DFT results

| Compound | Case | Theory | Remark | Result |
|---|---|---|---|---|
| interstitial H near the interface of SiO2 on Si(001) under 1.5% biaxial compression | z = 5.7 Å into a-SiO₂ (z = 0 at interface 1), nearest bonded atoms 1 O at q = +1 and 1 Si at q = -1 | HSE06 hybrid DFT | one site in one model; a metastable level; this method missed its lab check | transition level above valence band of Si (0/-1) 0.25 eV; transition level below conduction band of Si (0/-1) 0.70 eV; transition level above valence band of amorphous SiO2 (0/-1) 4.10 eV; transition level below conduction band of amorphous SiO2 (0/-1) 3.37 eV |
| silicon dangling bond with one oxygen and two silicon neighbors close to the interface of a HfO₂/SiO₂ bilayer on Si(001) (model 2) | 0.6 Å inside the Si from interface 1, where its top (001) surface meets SiO₂ | r2SCAN meta-GGA | one site in one model; one charge is only metastable; the same calculation in HSE06 failed its lab check | transition level above valence band of Si (+1/0) -0.03 eV; transition level above valence band of Si (0/-1) 0.84 eV |